Formula; Space group; Functional; Remark; net magnetic moment μ [μ_B/atom]
Tl2Mo3Te3; P-6m2; r2SCAN+rVV10; the magnetic order is undecided; 0.05
PbSn(BO3)2; R-3; r²SCAN; -; 0.00
BiO3RbSr; P-3, No. 147; r²SCAN; -; 0.00
AsHgS3W2; P-6m2, No. 187; r²SCAN; -; 0.00
sulvanite-type copper vanadium selenide; -; r²SCAN; -; 0.00
MgPbY; P63/mmc, No. 194; r²SCAN; -; 0.00
BeCN2; Fmm2; r²SCAN; -; 0.00
Cs6Sb2Se7; R3; r2SCAN+rVV10; -; 0.00
CaLuBe2B2; P-6m2; r²SCAN; -; 0.03
TmTl8; I4/mmm; r²SCAN; 4f moments left out; 0.00
AgBiLi2; Fm-3m, No. 225; r²SCAN; -; 0.00
KSScSe; R3m, No. 160; r2SCAN+rVV10; -; 0.00
BaSnF4; P4/nmm; HSE; -; 0.00
Sr2Mg2Rh; P4/nmm; r²SCAN; -; 0.00
PdBiPo; P213; r2SCAN+rVV10; -; 0.00
Ni2SnY2; Immm, No. 71; r²SCAN; -; 0.00